Computed values

Compound, Space group, Case, Method, Remark, Result
ZnF2(110), -, "ligand transfer F* + Zn(CH3)2 → CH3* + ZnF(CH3), which hands CH3 to a top Zn atom (originally bonded to 5 F), 1.65 nm² cell", HSE06-D3(BJ)//r²SCAN+rVV10, not checked against measurements, "E_ads before reaction (negative = bound) -0.73 eV; ΔE (separated reactants → separated products) 1.13 eV; energy of the adsorbed products relative to the separated reactants, before desorption -0.61 eV; desorption energy of the volatile product 1.74 eV; reaction energy ΔE = E(separated products) − E(separated reactants), lowest-energy surface structure found 0.85 eV"
monoclinic HfO2(-111) hydroxylated to 2.3 bridged and 2.3 terminal OH groups/nm², -, "Cl atom (in Cl4W; bonded to W, and to Hf of the surface; Cl-W 2.64 Å, Cl-surface Hf 2.59 Å) of the adsorbed product of the step O-H* + WCl5 → O-WCl4* + HCl, coverage 0.76 × 10¹⁴ cm⁻²", r²SCAN ΔSCF on r²SCAN+rVV10 geometries, "its lab check passed, but had no case like this; the product may have lower forms", "EB(Cl 2p3/2) (adsorbate-free surface E_vac = 0, calibrated to one experimental line) 203.64 eV"
4H-silicon carbide, -, "substitutional vanadium impurity at the silicon site, 4H polytype, charge 0, spin 1/2, on the quasi-cubic site of Si, about Cs symmetry, nucleus: Si with 4 C at 1.87 to 1.90 Å, 3.07 Å from the atom with the most spin, mean of 2 alike", HSE06, the isotropic part lacks core polarization, eigenvalue of A(²⁹Si) closest to zero -24.3 MHz; intermediate-magnitude principal value of the ²⁹Si hyperfine tensor -24.7 MHz; ²⁹Si principal hyperfine coupling constant of largest magnitude -29.5 MHz
isolated Ta⁰–Hg⁰ atom pair, -, lowest-lying electronic state obtained, scalar-relativistic r²SCAN, -, HOMO energy at 2.8 Å -4.28 eV
RuAl, Pm-3m, "Cu-N pair (Cu on Ru's site and interstitial N), CsCl type structure, 108-site supercell, 3.72 Å apart, sharing 1 host neighbour, N beside 2 Al and 4 Ru", RPBE on rescaled r²SCAN geometries, not checked against measurements, binding energy of the complex (positive if association is favoured) -0.101 eV
gas-phase ion-pair formation e⁻ + Hf(NiPr2)(OMe)3 → Hf(NiPr2)(OMe)2⁺ (rearranged) + OCH3⁻ + e⁻, -, -, r²SCAN-D4//ωB97X-D3(BJ), not checked against measurements, thermodynamic threshold energy at 0 K 8.81 eV
cubic ordered Ga0.75Al0.25P, P-43m, "Cr_Al, atomically ordered alloy", r²SCAN with HSE06 band edges, a charge may not be stable; this method missed its lab check, lowest value of q among the stable charge states -2 e
amorphous InGaZnO4, -, "In atom (neighbours O at 2.05, 2.06, 2.07 and 2.13 Å; nearest metal Ga at 3.17 Å; 2.19 Å from the defect) at an O vacancy (charge +2; the missing O was bonded to 3 In; nearest metals In at 2.1 Å, In at 2.2 Å, In at 2.4 Å, Ga at 3.2 Å and In at 3.3 Å)", LAK on r²SCAN geometries, "such values missed their lab check, which had only other elements; a learned potential made the glass", ¹¹⁵In NMR quadrupolar coupling parameter C_Q -154 MHz; asymmetry parameter of the nuclear quadrupole interaction 0.68
"(In, La)-codoped AlN in the rocksalt structure (4.17% and 4.17% of cation sites, respectively)", -, "zero pressure, one Al44In2La2N48 SQS", r²SCAN+rVV10, not checked against measurements, a 4.148 Å
inward O diffusion at the tetragonal MoSi2(110) surface with Mo/Si termination, -, "O coverage 1.9 atoms/nm², from the most stable surface site to the most stable subsurface site up to 2.15 Å deep", rev-vdW-DF2, not checked against measurements, overall activation barrier Ea (not ZPE-corrected) 2.15 eV; barrier zero-point correction ΔZPE -0.02 eV; pre-exponential factor at 300 °C 6.5e+12 s⁻¹
4H-SiC(1-100) with an overlayer of SiO2, -, Si atom (bonded to 4 C at 1.86 to 1.89 Å; 2.6 Å from the defect's centre; 4.7 Å into the 4H-SiC from the interface) at interstitial H (charge +1; 2.9 Å into the 4H-SiC from the interface) in a stack, PBEsol ΔSCF on HSE06 geometries, atoms' shifts narrowly missed their lab check; one small model of the interface; the frozen core made Si's shifts 12% too large in test molecules, "Si 2p CLS vs. the same atom with the defect absent 0.42 eV; Si 2p binding-energy shift excluding final-state screening, vs. the same atom with no defect 0.40 eV; final-state relaxation contribution to the Si 2p BE shift vs. the same atom with no defect 0.02 eV"
cubic iridium, Fm-3m, "zinc atoms randomly occupying iridium lattice sites, 12.0 defects per 100 lattice sites", LDA on PBEsol geometries, -, "electronic density of states at the Fermi energy, N(EF) 0.88 states/(eV atom)"